Computed values

MACE-MPA-0 (machine-learned potential) gives B2 titanium nickelide in Pm-3m a bulk modulus of 139 GPa. Experiment gives TiNi (Pm-3m) a bulk modulus of 140 GPa (B2).
DFT (LDA) gives Si3CSn2 in P3m1 (+3% biaxial strain in the (0001) plane) a volume per atom of 20.9 A^3/atom.
WC predicts that Si3Ge2C3 in Cmm2 has a computed band-gap energy of 0.00 eV.
DFT (PBEsol) gives MgNiO2 in R-3m (remark: doubtful: it includes the strain energy of another functional's geometry) a formation energy from the elements of -1.71 eV/atom.
SevenNet-l3i5 (machine-learned potential) gives Hf3Ti5N8 in P4/mmm a shear modulus (VRH average) of 133.0 GPa, a VRH-averaged elastic modulus E of 342.6 GPa, an energy relative to the ordered Pmmm structure of 0.010 meV atom⁻¹, a Poisson's ratio (Hill) of 0.288, a longitudinal sound speed in the polycrystalline material of 7.137 km s⁻¹ and a vt (polycrystal) of 3.896 km s⁻¹.
DFT (PBEsol) gives magnesium germanium nitride in R3m (+1.6% biaxial strain in the (0001) plane) (remark: without LO-TO splitting) a highest phonon wavenumber at q = 0 (without LO–TO splitting) of 804 cm^-1.
DFT (PBEsol) predicts that a free-standing 2D crystal of ordered In0.5Ga0.5Se (+0.8% uniaxial strain along a shortest lattice vector) (remark: doubtful) has an IP of 5.87 eV.
optB86b-vdW predicts that hexagonal close-packed elemental ruthenium has a near-Fermi-level density of states (DOS, window half-width ≈ 0.2 eV) of 0.788 states/eV per atom and an avg. Fermi velocity vF of 6.870 10⁵ m/s.
DFT (PBE) gives Nb4TiC2N3 in P-6m2 a near-Fermi-level density of states (DOS, window half-width ≈ 0.2 eV) of 0.514 states/eV per atom, a DOS spin polarization near EF of 12.44 % and a maximum spin magnetic moment on a single atom of 0.178 μ_B.
DFT (PBEsol) predicts that CaCu5-type LaCu5 has a formation energy from the elements of -0.13 eV/atom. Experiment gives it a formation enthalpy of -75.7 kJ/mol (298 K).
revPBE predicts that RuO2 in Pa-3 has a bulk modulus of 270 GPa. Experiment gives RuO2 (Pa-3) a bulk modulus of 399 GPa (cubic Pa-3).
DFT (PBEsol) gives MnTi2S2Se2 in C2/m a magnetization M of 0.48 μ_B/atom.
SCAN gives Hf2NiCu in Amm2 a near-Fermi-level density of states (DOS, window half-width ≈ 0.2 eV) of 0.881 states/eV per atom and an avg. Fermi velocity vF of 2.351 10⁵ m/s.
PBE+U predicts that Ag4MnSeO6 in C2/c has a volume per atom of 13.5 A^3/atom.
PET-OMat-S (machine-learned potential) predicts that MnCoNi2 in Pmm2 (-1.5% biaxial strain in the (001) plane) has a strain-induced change in total energy of 3.075 meV atom⁻¹ and a mean biaxial stress (tension positive) of -3.112 GPa.
DFT (PBE) predicts that CrMoN2 in P4/mmm (remark: doubtful) has a softest optical mode frequency at q = 0 (negative if unstable) of -210.9 cm^-1.
DFT (PBE) gives Pb3Ge2Si in P3m1 (at 0.5 GPa) a volume per atom of 32.2 A^3/atom.
SevenNet-0 (machine-learned potential) predicts that ordered W0.75Mo0.25O3 in P4 (-1% uniaxial strain along [001]) has a volume per atom of 14.3 A^3/atom.
DFT (PBE) predicts that PtNiSi2 in Pmn21 (-3% uniaxial strain along [010]) has a volume per atom of 13.8 A^3/atom.
DFT (PBE) predicts that TaMo in Cmmm (remark: without LO-TO splitting) has a highest phonon wavenumber at q = 0 (without LO–TO splitting) of 214 cm^-1.
DFT (LDA) predicts that ordered AlP0.25As0.5Sb0.25 in Pmm2 (+3% biaxial strain in the (001) plane, other dimensions held) has a computed minimum direct band gap of 0.791 eV.
DFT (PBE) predicts that Sr2Pd5Cd5 in P-6m2 (+2.4% biaxial strain in the (0001) plane) has a near-Fermi-level density of states (DOS, window half-width ≈ 0.4 eV) of 0.417 states/eV per atom and a mean biaxial stress (tension positive) of 2.102 GPa.
DFT (LDA) predicts that HfNbV2S8 in P2/m has a mean bond length between the S site and its 3 nearest neighbours of 2.382 Å.
PW91 predicts that MgAg6Cl8 in Fm-3m has an average electron effective mass of 0.29 m_e.